{"formula": "MnCoSn2 intermetallic", "sg": "P6/mmm", "xc": "MACE-MPA-0 (machine-learned potential)", "lowest zone-center optical phonon frequency (negative if imaginary) [cm^-1]": 67.81}
{"formula": "platinum sulfide (PtS2)", "sg": "P-3m1", "case": "-1% isotropic strain within the (0001) plane", "xc": "LDA", "lowest zone-center optical phonon frequency (negative if imaginary) [cm^-1]": 299.5}
{"formula": "mercury arsenide (Hg4As)", "sg": "R-3m", "xc": "PET-OMat-S (machine-learned potential)", "remark": "doubtful: it relaxed to a cell whose proportions differ from the given one's by over 8%", "lowest zone-center optical phonon frequency (negative if imaginary) [cm^-1]": -37.33}
{"formula": "CdHgS2", "sg": "P-4m2", "case": "-2.25% biaxial strain in the (001) plane, other dimensions held", "xc": "PBEsol", "lowest zone-center optical phonon frequency (negative if imaginary) [cm^-1]": 22.38}
{"formula": "TiSiC2", "sg": "P63mc", "xc": "PET-MAD-S 1.6 (machine-learned potential)", "lowest zone-center optical phonon frequency (negative if imaginary) [cm^-1]": 128.2}
{"formula": "TaAsCl", "case": "freestanding sheet", "xc": "PBEsol", "lowest zone-center optical phonon frequency (negative if imaginary) [cm^-1]": 98.41}
{"formula": "α-cristobalite SiO2", "case": "under 6 GPa", "xc": "PET-OMat-S (machine-learned potential)", "lowest zone-center optical phonon frequency (negative if imaginary) [cm^-1]": 74.99}
{"formula": "CdZnO2", "sg": "P3m1", "xc": "PBE", "lowest zone-center optical phonon frequency (negative if imaginary) [cm^-1]": 68.79}